Simulation summary

| crystal | space group | system | functional | remark | result |
|---|---|---|---|---|---|
| ordered Si0.5Ge0.1875Sn0.3125 | P1, triclinic | neutral vacant Ge site (Va_Ge) (next to 1 Si and 3 Sn), 32-site supercell | HSE06 | - | calculated gap between filled and empty levels 0.000 eV |
| In5GaAsPSb4 | Cm | - | r²SCAN | - | energy of formation -0.25 eV/atom |
| hafnium zirconium cobalt silicide HfZrCoSi2 | I-4m2, tetragonal | (1 0 0) surface plane, d_slab = 7.6 Å | optB86b-vdW | - | work function 4.34 eV |
| Zr3Si2Ge | C2/c, monoclinic | - | TPSS | doubtful: it includes the strain energy of another functional's geometry | energy of formation -0.96 eV/atom |